{"compound": "4H-silicon carbide", "system": "Ti–vacancy defect pair (Ti_{Si}–V_{C}), 4H polytype, charge -1, spin 1/2, on the hexagonal site of C and the quasi-cubic site of Si, about Cs symmetry, nucleus: Ti with 3 C at 2.07 to 2.19 Å and 1 Si at 2.63 Å, part of the defect and with the most spin", "method": "PBEsol on HSE06 geometries", "remark": "not checked against measurements", "nuclear quadrupole coupling constant CQ of ⁴⁷Ti [MHz]": -6.09}
{"compound": "HfO2 (hafnium oxide)", "system": "struck O lattice atom, monoclinic baddeleyite structure, axes a < b < c, β = 99°, bonded to 4 Hf, 192-atom cell at 0 K, kicked along [-1 0.34 0.28], 20° from pointing at a bonded neighbour, on a line that passes 0.7 Å from the Hf atom 2.0 Å ahead, one trajectory after a recoil of 29.7 eV", "method": "r2SCAN molecular dynamics", "remark": "the pseudopotentials are a few % off in the closest collision", "kinetic energy of the primary knock-on atom at 311.86 fs [eV]": 0.19, "kinetic energy of the primary knock-on atom at 469.35 fs [eV]": 0.02, "kinetic energy of the primary knock-on atom at 701.85 fs [eV]": 0.01}
{"compound": "H2 on the bare TiN(100) surface", "system": "molecular adsorption, coverage 0.86 nm⁻²", "method": "r2SCAN+rVV10", "surface distortion energy [eV]": 0.01, "adsorbate contribution to the deformation energy [eV]": 0.00, "interaction energy of the deformed adsorbate and surface [eV]": -0.18, "change in nonlocal dispersion energy on adsorption [eV]": -0.06, "ΔE_ZPE on adsorption [eV]": 0.10, "highest harmonic vibrational frequency of the adsorbate [1/cm]": 4178}
{"compound": "non-crystalline SiO2 carrying 4.1 OH per nm² of surface", "system": "C atom (in CH3; bonded to 3 H, and to O of the surface) of reacted CH2 (turned into CH3 (with H from the slab, on O)), 0.69 nm⁻² coverage", "method": "r2SCAN on r2SCAN+rVV10 geometries", "remark": "one small patch, and a learned potential made the glass; the surface is metastable, as it has a lower form; other products may be lower", "initial-state Bader charge of C (no core hole) [e]": 0.47, "Bader charge of C with the core hole (hole charge included) [e]": -0.58, "screening electrons gained by the adsorbate with the core hole (Bader count, which overstates charge transfer)": 0.58}
{"compound": "amorphous WO3 with 4.1 OH per nm² (a model of tungsten's native oxide)", "system": "bis(ethylcyclopentadienyl)ruthenium adsorbed on a full inhibitor layer of (dimethylamino)trimethylsilane (bound by SiMe3(NMe2) + H* → SiC3H9* + C2H7N; 2.7 per nm²), less one molecule per cell,, 1.46 nm² cell", "method": "transition-state theory on rev-vdW-DF2//r2SCAN+rVV10", "remark": "not checked against measurements; one patch of a glass that a learned potential made; with estimated vibrations", "Arrhenius activation energy of molecular desorption at 250 °C [eV]": 0.69, "log10 k_des (k_des in s⁻¹) for desorption of the intact molecule at 150 °C": 10.1, "log10 k_des (k_des in s⁻¹) for desorption of the intact molecule at 250 °C": 11.6, "log10 k_des (k_des in s⁻¹) for desorption of the intact molecule at 350 °C": 12.7}
{"compound": "fluorine substituting for oxygen in amorphous gallium zinc oxide with Ga:Zn = 2:1", "system": "site: O, original bonds: O–Ga 1.86 Å, O–Ga 1.92 Å, O–Ga 2.02 Å", "method": "HSE06 (relaxed in HSE06)", "remark": "a learned potential made the glass; not checked against measurements; one site in one model", "incorporation energy of ½F2 into the O vacancy (initial charge 0, final charge +1, Fermi energy at the CBM, negative if exothermic) [eV]": -4.34, "incorporation energy of ½F2 into the O vacancy (initial charge +2, final charge +1, Fermi energy at the CBM, negative if exothermic) [eV]": -4.78}
{"compound": "Kr–Ir pair (neutral atoms, isolated)", "system": "ΔE = E_pair − ΣE_atom, lowest electronic state identified", "method": "scalar-relativistic Hartree-Fock", "remark": "not checked against measurements; lacks spin-orbit coupling, which matters here", "interatomic potential at 1.1 Å [eV]": 147.6, "interatomic potential at 1.2 Å [eV]": 95.17, "interatomic potential at 1.3 Å [eV]": 62.32, "interatomic potential at 1.4 Å [eV]": 41.33, "interatomic potential at 1.5 Å [eV]": 27.73, "interatomic potential at 1.6 Å [eV]": 18.82}
{"compound": "β-gallium oxide", "space_group": "C2/m", "system": "Re on the Ga site (Re_{Ga}), ground-state structure at each charge state q", "method": "HSE06", "remark": "not checked against measurements", "(+3/+2) level relative to the valence band maximum [eV]": 1.11, "pressure derivative of the (+3/+2) level position above the valence-band maximum [meV/GPa]": -10, "pressure coefficient of EC − ε(+3/+2) [meV/GPa]": 56}
{"compound": "H3PO4-mediated Si–N bond cleavage in the Si(OH)3-NHSiF3 cluster model of SiN_x in water", "system": "3 additional explicit water molecules, 1 M etchant, associative mechanism", "method": "r2SCAN-D4/SMD//B3LYP-D4", "remark": "this method missed its lab check; ωB97M-V's Si-N barriers are far below those from measured etch rates", "Gibbs free energy barrier at 25 °C (largest rise from the reactants or any preceding minimum) [kJ mol⁻¹]": 55.3, "log10 k (Eyring, per bond, k in s⁻¹, 25 °C, 1 M etchant)": 3.1}
{"compound": "Si-O bond breaking (Zr silicate cluster: Si(OH)3-OZr(OH)3, etching species: HF2⁻, solvent: water)", "system": "3 additional explicit water molecules, 1 M etchant, associative mechanism", "method": "B3LYP-D4/C-PCM", "remark": "this method missed its lab check; the metal has fewer neighbors than in many solids, so may react far more easily than its film; the metal may hold too few waters; forms with a further bridge, which can be much lower, were left out", "Gibbs free energy at 25 °C of the upper point relative to the lower point (points taken from the ωB97M-V barrier) [kJ mol⁻¹]": 70.8}
{"compound": "H-elimination step cyclo[CCHCHCH(O)CHCH]* → cyclo[CCCHCH(O)CHCH]* + H* on an Ru(10-15) slab", "method": "optB88-vdW//rev-vdW-DF2", "remark": "the same calculation in rev-vdW-DF2 missed its lab check", "transition-state energy relative to the adsorbed reactant [eV]": 0.84}
{"compound": "wurtzite AlN(0001) capacitor with short-circuited Mo(110) electrodes", "system": "sharp-interface monodomain model, 10 cation planes, Mo (bcc, Im-3m) strained to the film's in-plane cell", "method": "r2SCAN+rVV10", "remark": "not checked against measurements", "out-of-plane polarisation at the film centre normalised to the bulk value [%]": 101}
{"compound": "Al(Me-amd)(CH3)2* → Al(CH3)2* + Me-amd* on Al/Rh-terminated RhAl(110)", "system": "Me-amd: N,N'-dimethylacetamidinate", "method": "optB88-vdW//rev-vdW-DF2", "remark": "this method puts whole depositions too far uphill", "energy of reaction with all species adsorbed separately [eV]": 0.25}
{"compound": "fluorine-on-oxygen substitutional defect in amorphous indium-gallium-zinc oxide (In:Ga:Zn molar ratio of 1:1:2)", "system": "net charge +1, twofold-coordinated fluoride, Ga–F = 1.87 Å, Zn–F = 2.07 Å", "method": "r2SCAN", "remark": "a learned potential made the glass", "highest local vibrational mode frequency of the defect (harmonic, frozen host) [1/cm]": 469, "atoms-in-molecules (AIM) charge on that fluorine atom [e]": -0.79}
{"compound": "superlattice of alternating (001) layers of rock-salt MgO and CaO", "system": "2:2 cation layers per repeat, no external stress", "method": "LDA", "remark": "not checked against measurements", "energy relative to 0.5 rock-salt MgO + 0.5 rock-salt CaO [meV per formula unit]": 206.1}
{"compound": "Si•(O₂Si) dangling bond near the Si(001)/SiO2 boundary in interface model 2", "system": "0.9 Å into the amorphous SiO2 from interface 1, total charge 0, reaction: Si-H + H2O → Si-OH + H2", "method": "HSE06 + transition-state theory with a kT/h prefactor", "remark": "one path at one site in one model; the products have a lower arrangement; not checked against measurements", "log10 of the ZPE-corrected reverse rate constant in s⁻¹ at 125 °C": -4.4, "log10 of the ZPE-corrected reverse rate constant in s⁻¹ at 400 °C": 2.9}
{"compound": "Ga-Zn-O in the amorphous phase (Ga:Zn at. ratio 1:2)", "system": "Zn atom (neighbours O at 1.90, 1.95, 2.02 and 2.08 Å; nearest metal Zn at 2.99 Å; 4.97 Å from the defect) at an O vacancy (charge +1; the missing O was bonded to 2 Ga and 2 Zn; nearest metals Ga at 1.7 Å, Zn at 2.4 Å, Zn at 2.7 Å, Ga at 2.9 Å and Zn at 3.3 Å)", "method": "HSE06 on r2SCAN geometries", "remark": "a learned potential made the glass; it may ionize in a larger cell; this form is never the stable one in HSE06", "local s spin magnetization inside the PAW sphere [electrons]": 0.001, "l = 1 projected spin population in the atom's PAW augmentation sphere [electrons]": 0.001, "d-projected spin population within the atomic PAW sphere [electrons]": 0.000}
{"compound": "gas-phase dissociative ionization e⁻ + Y(tBu)Cl2 → YCl2 + tBu⁺ + 2 e⁻", "method": "PBE0-D3(BJ)//ωB97X-D3(BJ)", "remark": "not checked against measurements", "thermochemical threshold Eth(0 K) [eV]": 9.14}
{"compound": "polar orthorhombic (Pca21) ZrO2 with Ga on 6.25% of the cation sites and Nb on 6.25% of the cation sites", "system": "stress-free, one quasi-random Zr28Ga2Nb2O64 cell, uniform polarization reversal with oxygen crossing the cation planes, through Pbcm", "method": "HSE06 on r2SCAN+rVV10 geometries", "computed band gap (at the transition state) [eV]": 4.80}
{"compound": "wz-AlN:Mg,V with 16.7% Mg and 8.33% V as percentages of all cation sites", "system": "fully relaxed Al36Mg8V4N48 supercell, one special quasi-random structure", "method": "r2SCAN+rVV10", "average AIM (Bader) charge of Al [e]": 2.50, "average AIM (Bader) charge of Mg [e]": 1.70, "average AIM (Bader) charge of V [e]": 2.00, "average AIM (Bader) charge of N [e]": -2.32}
{"compound": "Rh2Si", "space_group": "Pnma", "system": "V_Rh-V_Si divacancy", "method": "RPBE", "remark": "the same calculation in r2SCAN missed its lab check on diffusion in compounds; a lower path may exist", "activation enthalpy for diffusion parallel to c, ΔHf + ΔHm, at stoichiometry and 300 °C [eV]": 3.76}
{"compound": "the gas-phase ion-pair formation e⁻ + TiF3Cl → TiF2Cl⁺ + F⁻ + e⁻", "method": "B2GP-PLYP-D3(BJ)//ωB97X-D3(BJ)", "remark": "not checked against measurements", "thermochemical threshold Eth(0 K) [eV]": 11.44}
{"compound": "amorphous In-Zn oxide (In:Zn = 1:1)", "system": "In atom (bonded to 6 O; 3.81 Å from the defect) at interstitial H (charge -1; as H on metal; nearest metals In at 1.7 Å, In at 1.9 Å, In at 2.7 Å, In at 2.8 Å and In at 3.4 Å)", "method": "r2SCAN", "remark": "not checked against measurements; a learned potential made the glass; usually not the lowest form at this charge; without the cell's charged background, about 0.2 eV higher per unit of positive charge; with the core hole its sign may differ", "In 1s XPS binding energy shift (initial-state approximation) referenced to the mean of all In sites in the defect-free film [eV]": -0.24, "change in the atom's initial-state In 1s binding energy on introducing the defect [eV]": 0.02}
{"compound": "gas-phase reaction TiCl(NH2)3 → Ti(NH2)3 + Cl", "method": "a collision-limit estimate on ωB97M-V//PBE0-D3(BJ)", "remark": "not checked against measurements", "log₁₀ of the upper-bound high-pressure-limit rate coefficient in s⁻¹ at 200 °C": -29.9, "log₁₀ of the upper-bound high-pressure-limit rate coefficient in s⁻¹ at 300 °C": -21.7, "log₁₀ of the upper-bound high-pressure-limit rate coefficient in s⁻¹ at 400 °C": -15.9}